First-principles data

We ran r²SCAN on orthorhombic SmPd2Ga (Pnma, no. 62) and found that its hyperbolic bandwidth is 0.00 eV and its mean imaginary part of the interband dielectric function from 800 to 2500 nm is 34. When La$_2$Pd$_2$In (Immm, #71) is calculated with r²SCAN, the hyperbolic bandwidth is 0.00 eV and the mean imaginary part of the interband dielectric function from 800 to 2500 nm is 35. When ordered ScIn$_{0.2}$Al$_{0.8}$ (P4/mmm, #123) is calculated with r²SCAN, the hyperbolic bandwidth is 0.00 eV and the mean imaginary part of the interband dielectric function from 800 to 2500 nm is 25. When Sc$_5$MgIr$_6$ (Immm, #71) is calculated with r²SCAN, the hyperbolic bandwidth is 0.00 eV and the mean imaginary part of the interband dielectric function from 800 to 2500 nm is 46. When Ga$_7$Sn$_6$ (R$\bar{3}$m, #166) is calculated with r²SCAN, the hyperbolic bandwidth is 0.00 eV and the mean imaginary part of the interband dielectric function from 800 to 2500 nm is 114. We ran r²SCAN on Ba3Pd2Au2Ge4 (Immm) and found that its hyperbolic bandwidth is 0.00 eV and its mean imaginary part of the interband dielectric function from 800 to 2500 nm is 24. We ran r2SCAN+rVV10 on C$_8$H$_4$Cl$_2$S$_8$ (C2/m, #12) and found that its hyperbolic bandwidth is 0.21 eV and its mean imaginary part of the interband dielectric function from 800 to 2500 nm is 4.8. We ran r²SCAN on Ni3Zn2P (R-3m) and found that its hyperbolic bandwidth is 0.00 eV and its mean imaginary part of the interband dielectric function from 800 to 2500 nm is 31.